Calculated properties

Ba<sub>2</sub>FeMoSe<sub>6</sub> (space group I4/m, no. 87), at p = 1.5 GPa by LDA (remark: doubtful) => net magnetic moment 0.18 μB/atom
SnPbSi<sub>2</sub>O<sub>8</sub> (space group Pmmm, no. 47) by PBEsol (remark: doubtful: the gap is so narrow that the bands may be crossed or inverted) => calculated smallest direct gap 0.101 eV
BaAuInAs<sub>2</sub> (space group P3m1, no. 156), under uniaxial strain of +3% in the [0001] direction, other dimensions fixed by PBEsol => energy relative to the unstrained cell 4.860 meV/atom, uniaxial stress, positive in tension 2.019 GPa
rock-salt TiN (space group Fm-3m), +2% biaxial strain in the (001) plane by rSCAN => lowest optical phonon at the zone centre (negative if imaginary) 458.5 cm⁻¹
Sr<sub>3</sub>V<sub>2</sub>O<sub>8</sub> (strontium orthovanadate) (space group R-3m, no. 166), under uniaxial strain of +2.4% in the [0001] direction, other dimensions fixed by r²SCAN => energy relative to the unstrained cell 5.000 meV/atom, uniaxial stress, positive in tension 4.551 GPa
Pd<sub>2</sub>NCl (space group P4<sub>2</sub>, no. 77) by PBE => density 5.486 g/cm³, mean distance to the nearest neighbour 1.991 Å, lattice constant a 7.235 Å, lattice constant c 6.068 Å, mean distance from the Cl site to its 2 nearest neighbours 2.437 Å
MnTiAsP (space group P3m1, no. 156) by PBE => density 5.567 g/cm³, mean distance to the nearest neighbour 2.447 Å, lattice constant a 3.489 Å, lattice constant c 5.905 Å, mean distance from the P site to its 6 nearest neighbours 2.456 Å
Hg<sub>2</sub>TeS (space group R-3m, no. 166) by PBE => formation energy 0.05 eV/atom
Lu<sub>2</sub>Te<sub>3</sub> (lutetium(III) telluride) (space group R-3c, no. 167) by r²SCAN => hole mass (harmonic mean over directions) 0.252 m_e
GeBi<sub>2</sub>Se<sub>2</sub>Te<sub>2</sub>, 2D form by rev-vdW-DF2 => mean distance to the nearest neighbour 2.914 Å, height between the outermost atoms 10.96 Å, lattice constant a 4.198 Å, mean distance from the Bi site to its 6 nearest neighbours 3.061 Å
Sr<sub>2</sub>BiTaO<sub>6</sub> (space group P4/mmm, no. 123) by LDA => density of states within about 0.2 eV of the Fermi level 0.114 states/eV per atom
InCuOTe (space group Pmm2, no. 25), at p = 2 GPa by WC => density of states within about 0.2 eV of the Fermi level 0.303 states/eV per atom, mean Fermi velocity 4.143 10⁵ m/s